{"formula": "wurtzite AlN", "sg": "P63mc", "case": "B on Al's site next to O on N's site, charge 0, spin 1/2, about Cs symmetry, nucleus: O with 3 Al at 1.82 to 1.83 Å, part of the defect, 2.96 Å from the atom with the most spin", "xc": "r²SCAN on HSE06 geometries", "¹⁷O CQ [MHz]": 3.17, "net spin within the atom's Voronoi cell [electrons]": 0.002}
{"formula": "Zn atom dissolved interstitially in amorphous ZrSiO4", "case": "charge state 0, averaged over the lowest-energy site in each cell", "xc": "DFT-r2SCAN", "remark": "a learned potential made the glass", "Bader charge on the Zn atom [e]": 0.53, "total spin moment M_tot [Bohr magnetons]": 0.0}